Simulation summary

* reaction AlH(CH3)2* → AlH(CH3)* + CH3* on Al/Ni-terminated NiAl(110) precovered with 1.2 iPr-dad per nm², 1.64 nm² cell, iPr-dad: 1,4-diisopropyl-1,4-diazabutadiene: rev-vdW-DF2 breaking Al-C bond distance at the TS 2.96 Å, rigid-slab imaginary frequency at the first-order saddle point, given as a positive number 64 1/cm, net adsorbate charge at the transition state from Bader analysis -0.09 e, zero-point energy correction to the forward activation energy -0.01 eV
* the reaction Al(C2H5)3* → Al(C2H5)2* + C2H5* on Al/Sc-terminated Al3Sc(111) precovered with 3.4 N(CH3)2 per nm², 1.16 nm² cell: rev-vdW-DF2 (remark: the layer rearranges into a higher form than its reference, and a lower one may exist) breaking Al-C bond distance at the TS 2.45 Å, rigid-slab imaginary frequency at the first-order saddle point, given as a positive number 148 1/cm, net adsorbate charge at the transition state from Bader analysis -0.73 e, zero-point energy correction to the forward activation energy 0.03 eV